When an O atom (bonded to 2 Ga and 1 Zn; 3.13 Å from the defect) at interstitial H (charge -1; as a hydroxyl; nearest metals Zn at 2.4 Å, Ga at 2.5 Å, Zn at 2.6 Å, Ga at 2.7 Å and Zn at 2.7 Å) in amorphous 1:2:1 indium-gallium-zinc oxide is calculated with r2SCAN (remark: such values missed their lab check; a learned potential made the glass; it may ionize in a larger cell; metals trap two of the electrons, and in HSE06 such forms are almost never as stable as charge +1), the NQCC C_Q for ¹⁷O is 4.97 MHz and the asymmetry parameter of the nuclear quadrupole interaction is 0.59.
When a ferroelectric Pca2_1 Hf₀.₅Zr₀.₅O₂(001) film sandwiched between W(110) electrodes under short-circuit conditions (single-domain ordered alloy film of 8 cation planes, atomically sharp contacts to bcc tungsten strained to match it, P with respect to cubic fluorite, 1/2 additional fluorine per outermost cation at the upper contact, polarized toward that contact) is calculated with r²SCAN+rVV10 (remark: the same calculation in HSE06 missed its lab check), the Schottky barrier for electrons Φ_Bn (P away from the contact) is 1.71 eV, the electron barrier Φ_e at the interface with positive bound polarization charge is 1.97 eV, the φ_Bp at the interface where P points from the electrode into the film is 2.92 eV and the hole Schottky barrier height with polarization pointing toward the interface is 2.66 eV.
We ran LAK on r²SCAN geometries on an O atom (neighbours Ga at 1.83 Å (which has 5 O), Ga at 1.83 Å (3 O), Zn at 1.90 Å (4 O); 2.94 Å from the defect) at an O vacancy (charge +1; the missing O was bonded to 3 Ga; nearest metals Ga at 1.7 Å, Ga at 1.8 Å, Ga at 1.9 Å, Zn at 3.5 Å and Zn at 3.5 Å) in amorphous 1:3:2 indium-gallium-zinc oxide (remark: a learned potential made the glass; this form is never the stable one in HSE06) and found that its integrated s spin density within the atom's PAW sphere is 0.006 electrons and its l = 1 projected spin population in the atom's PAW augmentation sphere is 0.053 electrons.
When Mn at the fcc Rh Σ5 (210)[001] symmetric tilt GB (one Rh atom replaced by solute per 0.81 nm² of GB, 1.8 Å from the boundary plane) is calculated with r2SCAN (remark: this method missed its lab check), the solute segregation energy, referenced to a substitutional site in bulk Rh (negative values favour segregation) is -0.08 eV.
When 2,2,6,6-tetramethyl-3,5-heptanedione (enol) adsorbed on amorphous HfO₂ surface with an OH density of 6.7 nm⁻² (10 Pa gas pressure, 2.39 nm² cell) is calculated with transition-state theory on r²SCAN+rVV10 (remark: not checked against measurements; one patch of a glass that a learned potential made), the base-10 logarithm of the equilibrium fractional coverage of the intact adsorbate at 250 °C, without reactions is 0.0.
When the NbOI₂-type NbOBr₂ monolayer (at -2% strain along the halogen-bridged axis with the other axis held, uniform polarization reversal at fixed lattice) is calculated with r²SCAN+rVV10 (remark: not checked against measurements), the switching barrier is 17.53 meV per 8-atom cell.
We ran LAK on r²SCAN geometries on a Ga atom (bonded to 4 O at 1.81 to 1.91 Å) in amorphous InGaZnO₄ with a low mass density of 5.24 g cm⁻³ (pristine, quenched model 2) (remark: such values missed their lab check; a learned potential made the glass) and found that its ⁷¹Ga quadrupolar coupling constant C_Q is 21.1 MHz.
We ran ωB97M-V/SMD//B3LYP-D4 on the O–O-preserving pathway for Nb–N cleavage by H₂O₂(aq) in a NbO(OH)₂-NHNbO(OH)₂ cluster representing the oxidized surface of niobium nitride (3 additional explicit water molecules, 1 M etchant, pathway in which the metal first binds the incoming group) (remark: this method missed its lab check; in ωB97M-V/SMD it lies below a neighboring minimum, so is no barrier from that side; includes the metal's uptake of water; the metal may hold too few waters; forms with a further bridge, which can be much lower, were left out) and found that its Gibbs free energy of the second transition state (H transfer) relative to the separated reactants at 25 °C is -42.9 kJ mol⁻¹.
We ran r2SCAN on an O atom (bonded to 3 In and 1 Ga; 3.63 Å from the defect) at interstitial H (charge -1; as a hydroxyl; nearest metals Zn at 2.5 Å, In at 2.7 Å, In at 2.8 Å, Ga at 2.9 Å and Zn at 2.9 Å) in amorphous 2:2:1 indium-gallium-zinc oxide (remark: such values missed their lab check; a learned potential made the glass; it may ionize in a larger cell; metals trap two of the electrons, and in HSE06 such forms are almost never as stable as charge +1; includes a lasting rearrangement of the glass) and found that its NQCC C_Q for ¹⁷O is -2.87 MHz and its asymmetry parameter of the nuclear quadrupole interaction is 0.70.
When randomly located titanium vacancy defects (V_Ti) in TiAl (P4/mmm, #123) (Ti-site fraction 24%, overall site fraction 11.8/100) is calculated with r²SCAN on PBEsol geometries (remark: the lattice partly rebuilt itself on relaxing; a cell changed shape, which a film might not allow; not fully relaxed), the approximate Ti share of the projected DOS at the Fermi level is 96 % and the approximate Al share of the projected DOS at the Fermi level is 4 %.
When gaseous W(NtBu)2(OtBu)2 is calculated with PBE0-D3(BJ), the coordination bond length W-N, central atom to ligand is 1.749 Å, the coordination bond length W-O, central atom to ligand is 1.881 Å, the q_IAO of the central W is 1.63 e and the QTAIM atomic charge q(W) at the central atom is 2.71 e.
We ran ωB97M-V//PBE0-D3(BJ) on the gas-phase reaction PCl2I → PCl2 + I and found that its DH_298 (bond dissociation enthalpy) is 177.8 kJ mol⁻¹, its Gibbs free energy change of the reaction at 298 K and 1 bar is 140 kJ mol⁻¹, its Gibbs free energy change of the reaction at 500 K and 1 bar is 114 kJ mol⁻¹ and its Gibbs free energy change of the reaction at 700 K and 1 bar is 89 kJ mol⁻¹.
We ran PBE0-D3(BJ)//ωB97X-D3(BJ) on the gas-phase dissociative ionization e⁻ + MoMeCl4 → MoCl4 + CH3⁺ + 2 e⁻ (remark: not checked against measurements) and found that its thermochemical threshold at 0 K is 10.95 eV.
When a free-standing (111) film of 5 cation layers cut from polar orthorhombic (Pca21) ZrO2 (polar axis c, with 3 H2O taken up on each face and 1 × (H⁺ taken off on the positive face and H⁺ added on the negative face) per 46 Å² cell) is calculated with r²SCAN+rVV10 (remark: not checked against measurements; sensitive to the arrangement of H), the vacuum level offset ΔE_vac (positive polar face minus negative polar face) is -0.43 eV and the ionization potential change ΔI compared with the bare slab (bulk valence band top to vacuum level, both faces averaged) is -1.41 eV.
When the reaction Mo(C6H6)2* + O* → Mo(C6H6)* + cyclo[CH(O)CHCHCHCHCH]* on Mo(110) is calculated with optB88-vdW//rev-vdW-DF2 (remark: this method puts whole depositions too far uphill), the energy of reaction with all species adsorbed separately is -1.39 eV.
We ran rev-vdW-DF2//r²SCAN+rVV10 on the reaction PCl3 → PCl2* + Cl* (opening one of the surface's Si-Si bonds) on Si(110), with one H on each top Si atom (1.25 nm² cell) (remark: r2SCAN+rVV10 missed its lab check on barriers) and found that its activation energy from the adsorbed state is 2.02 eV and its apparent barrier (transition state vs. separated reactants) is 1.71 eV.